{"compound": "OsIr3Al4", "space_group": "Im-3m", "method": "r²SCAN", "κel(300 K) [W/mK]": 401}